E-phase NiSiTi (r2SCAN-relaxed structure, b < a < c) was studied in PBEsol, where its Sharvin conductance per unit area through the (111) plane equals 0.0791 ×10¹⁵ S/m².
Within r2SCAN, orthorhombic NbRh in Pmma, #51 (structure optimized with r2SCAN, axes chosen so that a > c > b) is found to have a Sharvin conductance per unit area through the (001) plane of 0.902 ×10¹⁵ S/m², a Sharvin conductance per unit area through the (100) plane of 0.701 ×10¹⁵ S/m², a Sharvin conductance per unit area through the (010) plane of 0.972 ×10¹⁵ S/m², a Sharvin conductance per unit area through the (110) plane of 0.979 ×10¹⁵ S/m², a Sharvin conductance per unit area through the (101) plane of 0.893 ×10¹⁵ S/m² and a Sharvin conductance per unit area through the (011) plane of 1.03 ×10¹⁵ S/m².
cubic Cu2Mg in Fd-3m, #227 was studied in LAK (remark: not checked against measurements), where its Sharvin conductance per unit area through the (001) plane equals 0.940 ×10¹⁵ S/m², its Sharvin conductance per unit area through the (110) plane equals 0.984 ×10¹⁵ S/m², its Sharvin conductance per unit area through the (111) plane equals 0.925 ×10¹⁵ S/m² and its mean ballistic G/A, averaged over all planes equals 0.960 ×10¹⁵ S/m².
Within r2SCAN with spin–orbit coupling, tetragonal Ga6LaPd in P4/mmm, #123 (r2SCAN-optimized geometry) is found to have a Sharvin conductance per unit area through the (001) plane of 0.276 ×10¹⁵ S/m², a Sharvin conductance per unit area through the (100) plane of 0.480 ×10¹⁵ S/m², a Sharvin conductance per unit area through the (110) plane of 0.459 ×10¹⁵ S/m², a Sharvin conductance per unit area through the (101) plane of 0.450 ×10¹⁵ S/m² and a Sharvin conductance per unit area through the (111) plane of 0.444 ×10¹⁵ S/m².
D019 Ir3W (r2SCAN-optimized geometry) was studied in HSE06, where its Sharvin conductance per unit area through the (0001) plane equals 0.717 ×10¹⁵ S/m², its Sharvin conductance per unit area through the (10-10) plane equals 0.610 ×10¹⁵ S/m², its Sharvin conductance per unit area through the (11-20) plane equals 0.605 ×10¹⁵ S/m² and its Sharvin conductance per unit area through the (10-11) plane equals 0.743 ×10¹⁵ S/m².
Within r2SCAN, YB4 in P4/mbm (r2SCAN structure) is found to have a Sharvin conductance per unit area through the (001) plane of 0.329 ×10¹⁵ S/m², a Sharvin conductance per unit area through the (100) plane of 0.206 ×10¹⁵ S/m², a Sharvin conductance per unit area through the (110) plane of 0.200 ×10¹⁵ S/m², a Sharvin conductance per unit area through the (101) plane of 0.298 ×10¹⁵ S/m² and a Sharvin conductance per unit area through the (111) plane of 0.279 ×10¹⁵ S/m².
Within LAK, zirconium thallium carbide MAX phase (r2SCAN-optimized geometry) is found to have a Sharvin conductance per unit area through the (0001) plane of 0.148 ×10¹⁵ S/m², a Sharvin conductance per unit area through the (10-10) plane of 0.420 ×10¹⁵ S/m², a Sharvin conductance per unit area through the (11-20) plane of 0.404 ×10¹⁵ S/m² and a Sharvin conductance per unit area through the (10-11) plane of 0.414 ×10¹⁵ S/m².
Within LAK, orthorhombic PtY2 in Pnma, #62 (r2SCAN-relaxed structure, b < a < c) is found to have a Sharvin conductance per unit area through the (111) plane of 0.373 ×10¹⁵ S/m².